Calculated properties

Compound; Symmetry; System; Functional; Remark; Electron band mass [mₑ]
ordered PbZr₀.₅Ti₀.₅O₃; Pmm2; -1.5% equibiaxial strain in (001); DFT-PBEsol; doubtful; 1.04
ordered Cd₀.₄Zn₀.₆S₀.₈Se₀.₂; R3m; -; revPBE+D3(BJ); -; 0.15
Al4 B1 N6 Y1; P3m1; -; rSCAN; -; 0.39
F8 Ge1 Pb1; C2/m; -; r²SCAN+rVV10; -; 0.78
Nb1 O8 Rb3; I-42m; -; DFT (LDA); -; 1.96
zirconium germanate (ZrGeO₄); R-3m; -; SCAN; -; 0.72
Sr2HfSnO6; P4/mmm; at 4 GPa; DFT-r2SCAN; -; 0.34
ordered W₀.₇₅Mo₀.₂₅Se₂; Pmm2; uniaxially strained by -3% along [010]; GFN1-xTB (tight binding); -; 0.66
Al2PAs; Cm; -; LAK; doubtful; 0.35
ordered K₀.₅Na₀.₅H₂N; Pm; -; mBJ; -; 0.62
Li3 P1 S2 Se2; Fmm2; -; rSCAN; -; 0.64
ordered ZnS₀.₅Se₀.₂₅Te₀.₂₅; P3m1; -; DFT-PBEsol; doubtful: the gap is so narrow that the bands may be inverted; 0.12
Br2 C1 O3 Pb2; P4/mbm; pressure: 7.5 GPa; LAK; -; 0.53
Au1 La4 Li1 O8; Cmmm; uniaxially strained by +4.5% along [001]; DFT-PBE; -; 1.21
KLiO8I2; R-3m; -; DFT-PBEsol; -; 0.54
ordered Cd₀.₂Zn₀.₈Se; I-4m2; -1.2% equibiaxial strain in (001); DFT (LDA); -; 0.08
Hf1 O8 Si1 Ti1 Zr1; P2; -1% equibiaxial strain in (100); DFT-PBE; -; 1.06
S4 Sn1 Ti1; -; 2D sheet, +2% in-plane biaxial strain; DFT-PBE; doubtful: the gap is so narrow that the bands may be inverted; 0.55
Y2HfSiO7; Cm; -; PW91; -; 0.49
ordered Ba₀.₅Sr₀.₅TiO₃; R3m; -1% equibiaxial strain in (0001); PBE+U; -; 0.77
ordered Sn₀.₁Si₀.₄Ge₀.₅; Cm; uniaxially strained by +1.6% along [001]; GFN1-xTB (tight binding); doubtful: the gap is so narrow that the bands may be inverted; 0.34
Zn3S2Se; Cm; -; DFT-PBEsol; -; 0.15
ordered Sn₀.₅Si₀.₅O₂; F-43m; pressure: 2 GPa; RPBE; -; 0.50
S1 Se1 W1; P-6m2; +2% (0001) biaxial strain, out-of-plane dimension fixed; PBE+D3(BJ); -; 0.42